First-principles data

compound; space group; case; theory; remark; position of filled surface states above the valence band edge [eV]; mean in-plane tensile surface stress [N/m]
(0 0 1) orthorhombic Cs2TeO4 surface; Pnma; top layer O, then CsTeO; r2SCAN meta-GGA; -; 0.57; -0.1
(0 1 0) thenardite-type Cd2SiO4 surface; -; top layer 2 O, then Cd; r2SCAN meta-GGA; -; 0.49; 0.6
GdAlO3; Imma; (121) surface, ending in 2 O over O; r2SCAN meta-GGA; -; 0.37; 2.3
příbramite (CuSbSe2); Pnma; (001) surface, ending in Sb over Se; r2SCAN+rVV10; -; 0.10; 0.1
(0 1 0) monoclinic SmMoO4F surface; P21/c; top layer O, then O; r2SCAN meta-GGA; 4f levels left out; 0.20; 0.6
(1 0 0) orthorhombic LiH2AsO4 surface; Pna21; top layer H (out of LiH2), then O, O, As, 2 O, LiH2, LiH (out of LiH2) and O; r2SCAN meta-GGA; -; 0.45; 0.2
Ba2Cu2O5; Pna21; (100) surface, ending in O (out of BaO) over Cu, Ba (out of BaO) and O; r2SCAN meta-GGA; -; 0.58; 0.9
(0 1 0) monoclinic Ag3SiF7 surface; Cm; top layer Ag, then 2 F; r2SCAN meta-GGA; -; 0.34; 0.6
(1 0 0) cubic SnSiF6 surface; Fm-3m; top layer F, then SnSiF4; r2SCAN meta-GGA; -; 0.31; 0.8
Ba2BiInSe5; Cmc21; (010) surface, ending in Se over Se; r2SCAN+rVV10; -; 0.42; 0.3
(1 0 -2) monoclinic BaGaSbO5 surface; C2/c; top layer 2 O, then BaGaSbO; r2SCAN meta-GGA; -; 0.71; 0.1
(0 1 1) monoclinic KDy(SO4)2·H2O surface; P21/c; top layer H, then 2 O (out of O2H), half a plane of K2O2H2, H (out of O2H) and O; r2SCAN meta-GGA; 4f levels left out; 0.70; 0.3